In experiments on SnS2 (CdI2 type, P-3m1), the smallest direct gap is 2.88 eV (single crystal, forbidden direct transitions, optical absorption). We ran DFT-r2SCAN on tin(IV) sulfide in P2$_1$/c, no. 14 and found that its calculated smallest valence-to-conduction band gap at the same k-point is 2.231 eV. When unstrained Mg3P2 (Ia-3) is measured, the band gap is 1.6 eV (approximate value). We ran DFT-HSE06 on magnesium phosphide in C2/m, no. 12 ((001) plane strained biaxially by -2.4%, remaining dimensions unchanged) and found that its calculated smallest valence-to-conduction band gap at the same k-point is 2.678 eV, its strain energy is 11.69 meV/atom and its average in-plane stress (tensile positive) is -4.126 GPa. We ran HSE06+D3 on C$_2$N$_4$O$_4$S$_3$ in C2/c, no. 15 (pressurized to 1.5 GPa) and found that its calculated smallest valence-to-conduction band gap at the same k-point is 2.649 eV and its reciprocal of the direction-averaged inverse hole effective mass is 2.499 mₑ. We ran DFT-PBEsol on InAl$_5$As$_5$Sb in Cm, no. 8 and found that its calculated smallest valence-to-conduction band gap at the same k-point is 0.914 eV. When COTe in R3m is calculated with r²SCAN+D3(BJ), the calculated smallest valence-to-conduction band gap at the same k-point is 3.341 eV. When RbSrRhF$_6$ in F$\bar{4}$3m, no. 216 is calculated with RS-DDH, the calculated smallest valence-to-conduction band gap at the same k-point is 6.967 eV. When ordered Sn$_{1.5}$Si$_{1.5}$N$_4$ in C2, no. 5 (+1.5% axial strain along [001] at fixed cross-section) is calculated with DFT-r2SCAN, the calculated smallest valence-to-conduction band gap at the same k-point is 1.826 eV. When La$_4$N$_2$O$_3$ in C2/m, no. 12 ((001) plane strained biaxially by +2.4%, remaining dimensions unchanged) is calculated with DFT-HSE06, the calculated smallest valence-to-conduction band gap at the same k-point is 3.016 eV, the strain energy is 12.95 meV/atom and the average in-plane stress (tensile positive) is 4.407 GPa. When Cu$_4$ZnCdSi$_2$S$_4$Se$_4$ in P1, no. 1 is calculated with MS-B86bl, the calculated smallest valence-to-conduction band gap at the same k-point is 1.030 eV. When HfSnPtSe6 in R3 is calculated with DFT (LDA), the calculated smallest valence-to-conduction band gap at the same k-point is 1.052 eV. We ran SCAN0 on NaLi$_2$Rh$_3$Se$_6$ in R$\bar{3}$, no. 148 (same cell size and shape as NaLi$_2$Rh$_3$S$_6$) and found that its calculated smallest valence-to-conduction band gap at the same k-point is 2.293 eV. When RbCNS in Pbcm, no. 57 (same cell size and shape as KCNS) is calculated with HSE06@PBE, the calculated smallest valence-to-conduction band gap at the same k-point is 5.104 eV. When C$_2$H$_{12}$B$_2$N$_2$ in P2$_1$/c, no. 14 is calculated with DFT-HSE06, the calculated smallest valence-to-conduction band gap at the same k-point is 7.776 eV and the reciprocal of the direction-averaged inverse hole effective mass is 1.917 mₑ. We ran DFT-HSE06 on Hg3Zn5S5Se3 in P3m1 (+0.5% biaxial strain in the (0001) plane) and found that its calculated smallest valence-to-conduction band gap at the same k-point is 0.748 eV. We ran DFT-PBEsol on sodium zinc arsenate in I$\bar{4}$, no. 82 and found that its calculated smallest valence-to-conduction band gap at the same k-point is 3.131 eV. We ran mBJ on BaCaTi$_2$O$_6$ in Pmm2, no. 25 and found that its calculated smallest valence-to-conduction band gap at the same k-point is 3.409 eV.